DFT results

| Crystal | Space group | System | Functional | Remark | ΔH_f [eV/atom] |
|---|---|---|---|---|---|
| HfZr3S8 | I-42m | - | PET-OMat-S (machine-learned potential) | - | -1.34 |
| Bi2RuAlO6 | P4/mmm | - | SevenNet-l3i5 (machine-learned potential) | - | -1.34 |
| Zr4GeSi7 | C2 | - | revTPSS | doubtful: it includes the strain energy of another functional's geometry | -0.71 |
| Hf2Zr2TiSe10 | R-3m | - | r2SCAN+rVV10 | doubtful: it includes the strain energy of another functional's geometry | -1.13 |
| MoReS4 | - | sheet | MACE-MPA-0 (machine-learned potential) | - | -0.67 |
| MoHfS4 | Cmmm | - | PET-OMat-S (machine-learned potential) | - | -0.86 |
| KNaNb2O6 | R3 | - | DFT-r2SCAN | - | -2.80 |
| Pb3HfSn2O9 | Cmmm | - | SCAN | doubtful: it includes the strain energy of another functional's geometry | -2.01 |
| CoNi3Sn4 | R3 | - | MS2 | doubtful: it includes the strain energy of another functional's geometry | -0.06 |
| CdPb2SeTe2 | P3m1 | - | DFT-PBEsol | - | -0.24 |
| NbWMo2Te8 | P-6m2 | - | rVV10 | - | -0.17 |
| RuNbO4 | Cmmm | - | DFT-PBE | - | -1.81 |